DFT results

Crystal & Symmetry & Case & Functional & Remark & Result \\
\hline
Ni₈Zn₃Si₁₃ & F-43m & - & DFT-r2SCAN & - & total magnetic moment per atom 0.00 μB per atom \\
ZnGaIO₆ & P321 & - & G₀W₀@r²SCAN & - & quasi-particle gap from single-shot GW 4.01 eV \\
(001) Tl₂CdTe₄ surface & I-4 & - & r²SCAN+rVV10 & - & valence band maximum below the vacuum level 4.67 eV \\
(111) Cu₂CdGeTeS₃ surface & Cm & - & DFT-r2SCAN & - & E_surf 0.43 J/m^2 \\
VW4 & I4/mmm & - & DFT-r2SCAN & - & G 133 GPa; modulus of elasticity in tension 346 GPa \\
Hf₂Zr₂NbC₄N & C2/m & - & DFT-r2SCAN & - & G 197 GPa; modulus of elasticity in tension 471 GPa \\
alamosite (lead metasilicate) & - & nitrogen replacing oxygen (NO) & r²SCAN, against HSE06's band edges & - & donor transition level below the conduction band minimum 4.14 eV; acceptor level above the VBM 1.62 eV; energy depth of the deepest N-related level 1.62 eV \\
La₃SbO₇ & Cmcm & - & DFT-HSE06 & - & volume per atom 15.0 Å^3/atom \\
La₃YTe₆ & R3 & bromine replacing tellurium (BrTe) & the study of a defect in HSE06 (with r²SCAN+rVV10's lattice and size correction) & - & ionisation energy of the Br donor (E_CBM − ED) from HSE06 0.09 eV; HSE06 energy separation between the deepest defect level and the nearest band edge 0.09 eV \\
Ta₁₂Ge₂C₁₁ & P-3m1 & - & DFT-r2SCAN & - & formation energy ΔEcp relative to the most competing phases 38 meV atom⁻¹; D(EF) 0.37 per eV per atom \\
Zr₄PdCuGe₄P₂S₂ & P-4m2 & - & DFT-r2SCAN & - & mass density 6.69 g/cm³; formation energy ΔEcp relative to the most competing phases 37 meV atom⁻¹; E_coh per atom 5.24 eV per atom; D(EF) 0.23 per eV per atom \\
GaSiTe & R-3m & - & r²SCAN+rVV10 & - & formation enthalpy -0.25 eV per atom \\
Rb₂Li₃CuSeS₂ & C2/m & - & rev-vdW-DF2 & - & formation enthalpy -1.07 eV per atom \\
CsZr₁₄Ga₄Si₈Sb₂ & Immm & - & DFT-r2SCAN & - & mass density 6.15 g/cm³; formation energy ΔEcp relative to the most competing phases 8 meV atom⁻¹; E_coh per atom 5.51 eV per atom; D(EF) 0.38 per eV per atom \\
cadmium zirconate & Pnma & - & DD-RSH-CAM with spin-orbit coupling & - & calculated lowest direct band-to-band transition energy minus band gap in DD-RSH-CAM 0.00 eV \\
Hf4Ge5Se5 & I4/mmm & - & r²SCAN+rVV10 & - & mass density 9.01 g/cm³; formation energy ΔEcp relative to the most competing phases 120 meV atom⁻¹; E_coh per atom 5.23 eV per atom; D(EF) 0.19 per eV per atom \\
CoNi & R-3m & - & DFT-r2SCAN & - & formation enthalpy 0.01 eV per atom \\
Ag₆Mg₃P₄S₁₆ & Pc & - & r²SCAN+rVV10 & - & calculated VBM–CBM gap 2.44 eV \\
Y6Ni2Sn & Immm & - & DFT-r2SCAN & the magnetic order is undecided & largest local moment 0.05 μ_B; magnetization 0.02 T; absolute value of the spin polarization at EF 8 %; energy by which FM order is favored over the best competing order 1 meV per magnetic atom \\
NiV2O6 & C2/m & - & r²SCAN+U & - & G 40 GPa; modulus of elasticity in tension 100 GPa \\
K₂SmP₂S₇ & C2 & - & the study of doping limits (r²SCAN+rVV10, against HSE06's band edges) & - & EC − EF at the n-type doping limit 1.20 eV; p-type Fermi level limit above Ev 0.66 eV \\
ZnAl & R-3m & - & DFT-r2SCAN & - & mass density 5.02 g/cm³; formation energy ΔEcp relative to the most competing phases 30 meV atom⁻¹; E_coh per atom 2.50 eV per atom; D(EF) 0.29 per eV per atom \\
A15 Ta3Si & Pm-3n & - & DFT-r2SCAN & - & total magnetic moment per atom 0.00 μB per atom \\
LaPO4 & P21/c & (110) surface, against: GaN & band alignment (HSE06, as a correction to r²SCAN) & - & conduction-band discontinuity ΔEC with respect to GaN (HSE06 hybrid functional) 2.40 eV; Ev(GaN) − Ev at the HSE06 level 1.88 eV; HSE06 limiting barrier height from GaN at the most stable surface 1.88 eV \\